baddeleyite-type HfO2, interstitial ruthenium atom, charge +2, spin 1, about Ci symmetry, nucleus: Hf with 7 O at 2.02 to 2.29 Å, 4.73 Å from the atom with the most spin, mean of 2 alike by DD-PBE0 on HSE06 geometries (remark: hardly checked against measurements for such a metal; the ground state is unsure; the isotropic part lacks core polarization) => Hf-177 isotropic HFCC 4.16 MHz, ¹⁷⁷Hf anisotropic hyperfine parameter b (A∥ = a + 2b) 0.55 MHz